Calculated properties

TiPtSi2 (space group Pmn2_1, No. 31) by PBE -> formation energy from the elements -0.61 eV/atom